DFT results

| crystal | space group | theory | result | measured |
|---|---|---|---|---|
| K2PaTe3 | C2/m, #12 | r2SCAN+rVV10 shifted to the HSE06 gap | static refractive index n(0) 2.23; high-frequency dielectric constant ε_∞ 4.96; optical constant n at 589 nm 2.35; long-wavelength Δn 0.104; optical anisotropy Δn (589 nm) 0.137; direct optical absorption onset E_onset at 1 μm⁻¹ 3.01 eV | - |
| wurtzite cadmium(II) oxide | - | r2SCAN shifted to the HSE06 gap | static refractive index n(0) 2.32; high-frequency dielectric constant ε_∞ 5.37; optical constant n at 589 nm 2.15; long-wavelength Δn 0.087; optical anisotropy Δn (589 nm) 0.123; direct optical absorption onset E_onset at 1 μm⁻¹ 1.11 eV | CdO (Fm-3m): electronic permittivity 5.4; CdO (phase not stated): refractive index 2.49 (lithium light) |
| C3H11Br3InNSi | P2_1/c, #14 | r2SCAN+rVV10 shifted to the HSE06 gap | static refractive index n(0) 1.70; high-frequency dielectric constant ε_∞ 2.89; optical constant n at 589 nm 1.73; long-wavelength Δn 0.046; optical anisotropy Δn (589 nm) 0.051; V-number 34 | - |
| CsOsCl6 | R-3m, #166 | r2SCAN+rVV10 shifted to the HSE06 gap | static refractive index n(0) 2.10; high-frequency dielectric constant ε_∞ 4.43; optical constant n at 589 nm 2.46; long-wavelength Δn 0.016; optical anisotropy Δn (589 nm) 0.092; direct optical absorption onset E_onset at 1 μm⁻¹ 2.29 eV | - |
| Li2BeI4 | I-42m | r2SCAN shifted to the HSE06 gap with spin–orbit coupling | static refractive index n(0) 1.89; high-frequency dielectric constant ε_∞ 3.56; optical constant n at 589 nm 1.93; long-wavelength Δn 0.003; optical anisotropy Δn (589 nm) 0.002; V-number 27 | - |
| Sr6YGa(BO3)6 | R-3, #148 | r2SCAN shifted to the HSE06 gap | static refractive index n(0) 1.72; high-frequency dielectric constant ε_∞ 2.96; optical constant n at 589 nm 1.74; long-wavelength Δn 0.008; optical anisotropy Δn (589 nm) 0.009; V-number 65 | - |
| Rb2NbSe3 | P-1, #2 | r2SCAN+rVV10 shifted to the HSE06 gap | static refractive index n(0) 2.19; high-frequency dielectric constant ε_∞ 4.78; optical constant n at 589 nm 2.39; long-wavelength Δn 0.233; optical anisotropy Δn (589 nm) 0.183; direct optical absorption onset E_onset at 1 μm⁻¹ 2.04 eV | - |
| SmBiO4 | C2/c, #15 | r2SCAN shifted to the HSE06 gap | static refractive index n(0) 2.22; high-frequency dielectric constant ε_∞ 4.92; optical constant n at 589 nm 2.37; long-wavelength Δn 0.089; optical anisotropy Δn (589 nm) 0.092; direct optical absorption onset E_onset at 1 μm⁻¹ 2.41 eV | - |
| RbLiYCl5 | C2/c, #15 | r2SCAN+rVV10 shifted to the HSE06 gap | static refractive index n(0) 1.64; high-frequency dielectric constant ε_∞ 2.68; optical constant n at 589 nm 1.66; long-wavelength Δn 0.020; optical anisotropy Δn (589 nm) 0.021; V-number 43 | - |
| Tl2NpBr2Cl4 | C2/m, #12 | r2SCAN+rVV10 shifted to the HSE06 gap | static refractive index n(0) 1.94; high-frequency dielectric constant ε_∞ 3.78; optical constant n at 589 nm 1.99; long-wavelength Δn 0.020; optical anisotropy Δn (589 nm) 0.022; V-number 27 | - |
| KTeO2F | P2_1/c, #14 | r2SCAN shifted to the HSE06 gap | static refractive index n(0) 1.75; high-frequency dielectric constant ε_∞ 3.05; optical constant n at 589 nm 1.78; long-wavelength Δn 0.088; optical anisotropy Δn (589 nm) 0.098; V-number 30 | - |
| Na3As-type trilithium phosphide | - | r2SCAN shifted to the HSE06 gap | static refractive index n(0) 2.49; high-frequency dielectric constant ε_∞ 6.19; optical constant n at 589 nm 2.73; long-wavelength Δn 0.053; optical anisotropy Δn (589 nm) 0.103; direct optical absorption onset E_onset at 1 μm⁻¹ 2.82 eV | - |